First-principles data

Within PET-OMat-S+D3(BJ) (machine-learned potential), Bi5SbS4Te5 (space group P3m1) is found to have an atomic volume of 30 Å³/atom. Within GGA-PBEsol, Ru4IrPdGe2 (space group P-4m2) is found to have a mean density of states in a window of roughly ±0.2 eV centred on EF of 0.596 states/eV per atom. Within r²SCAN, Ga2SbP (space group Pmc21) is found to have a G_Hill of 43.48 GPa, a modulus of elasticity (Hill average) of 107.3 GPa, a νH of 0.234, a Vickers hardness (empirical model) of 6.565 GPa and a longitudinal acoustic velocity (polycrystalline average) of 5.001 km s⁻¹. C6H8N2O4S (space group No. 11) was studied in DFT-LDA (remark: doubtful), where its me* equals 4.50 m0. C24H14N2O2Te2 (space group No. 14) was studied in r2SCAN+D3(BJ) (remark: doubtful: two programs disagree under rVV10), where its me* equals 4.74 m0. AgGa3As2Te2 (space group P-4m2) was studied in PET-MAD-S 1.6 (machine-learned potential), where its elastic constant C44 equals 27.90 GPa, its νH equals 0.298, its longitudinal acoustic velocity (polycrystalline average) equals 3.902 km s⁻¹, its aggregate shear-wave velocity VS equals 2.094 km s⁻¹ and its Debye temperature (elastic) equals 233.1 K. Within GLLB-SC, Tl2CdGeS4 (space group I-42m) is found to have a harmonic average of the effective mass of holes over crystal directions of 0.860 m0. Within GAM, CrMo2W2N5 (space group No. 156) (+0.75% uniaxial strain along [0001]) is found to have a mean density of states in a window of roughly ±0.2 eV centred on EF of 0.721 states/eV per atom, a strain energy per atom of 0.868 meV per atom and a tension-positive uniaxial stress of 4.165 GPa. Within r²SCAN, KFe2S2 (space group I4/mmm) is found to have a density of 4.229 g/cc, a mean NN distance of 2.386 Å, a cell parameter a of 3.645 Å, a cell parameter along the c axis of 12.70 Å and a ⟨d⟩ from the Fe site to its 4 NNs of 2.165 Å. Within r²SCAN, Co2IrRu3Mo2 (space group No. 25) is found to have a mean density of states in a window of roughly ±0.2 eV centred on EF of 0.722 states/eV per atom. LiGeBiSe3 (space group No. 156) (P3m1 order with 50% unlike pairs) was studied in MS1 (remark: doubtful: it includes the strain energy of another functional's geometry), where its formation energy from the elements equals -0.5 eV/atom. Within HSE, Sr4Ba2N3H3 (space group No. 12) (+1% biaxial strain in the (010) plane) (remark: doubtful) is found to have a harmonic average of the effective mass of holes over crystal directions of 1.772 m0. Within r²SCAN, Au2LaGeSb (space group No. 129) (on the lattice of LaPd2GeSb) is found to have a mean NN distance of 2.733 Å and a mean first-shell distance at the Au site of 2.606 Å. Within r²SCAN, Zn3Mg2O5 (space group No. 44) (-3% biaxial strain in the (001) plane) is found to have a computed min. direct gap of 2.091 eV. In experiments on Zn0.6Mg0.4O (alloy, wurtzite, P63mc), the optical gap is 4.35 eV (film, 298 K, direct-gap plot, excitonic edge, barrier layer, optical transmittance). Within r2SCAN+rVV10, NiSi2P3 (space group No. 9) is found to have a mean density of states in a window of roughly ±0.4 eV centred on EF of 0.352 states/eV per atom. Pt3Mn (space group No. 194) (on the lattice of MnFe3) was studied in r²SCAN, where its mean density of states in a window of roughly ±0.2 eV centred on EF equals 1.599 states/eV per atom, its G_Hill equals 120.7 GPa, its modulus of elasticity (Hill average) equals 330.8 GPa, its elastic constant C11 equals 611.6 GPa, its elastic constant C12 equals 324.2 GPa and its elastic constant C13 equals 328.2 GPa. CH8N4O4S (space group No. 2) was studied in rVV10 (remark: doubtful: the cell isn't fully relaxed), where its me* equals 4.89 m0. Within r²SCAN, Rh7Mn (space group No. 225) is found to have a net spin moment of 0.0 μ_B/atom. Within r²SCAN, Fe2Pd7 (space group Fmmm) (no spin) is found to have a mean density of states in a window of roughly ±0.4 eV centred on EF of 1.795 states/eV per atom. Within Stillinger-Weber (force field), Cd8SeS3Te4 (space group No. 6) (at 3 GPa) is found to have an atomic volume of 28 Å³/atom. AgFe3Ti8 (space group No. 123) was studied in EAM (force field), where its wavenumber of the lowest-lying optical phonon at the Brillouin zone centre (negative if imaginary) equals 58.24 cm^-1. Re6CoNi (space group P-6m2) was studied in DFT-LDA, where its computed energy band gap equals 0.0 eV. AuUCsTe3 (space group No. 63) (+2.4% biaxial strain in the (010) plane) was studied in GGA-PBEsol, where its mean density of states in a window of roughly ±0.4 eV centred on EF equals 1.070 states/eV per atom, its spin polarization near the Fermi level equals 99.31 %, its highest spin magnetic moment among all atomic sites equals 2.078 μB, its strain energy per atom equals 6.611 meV per atom and its mean in-plane stress (negative in compression) equals 1.153 GPa. hexagonal-diamond Ge (space group P63/mmc) (+4.5% biaxial strain in the (11-20) plane, other dimensions held) was studied in DFT-LDA, where its strain energy per atom equals 45.70 meV per atom and its mean in-plane stress (negative in compression) equals 6.612 GPa.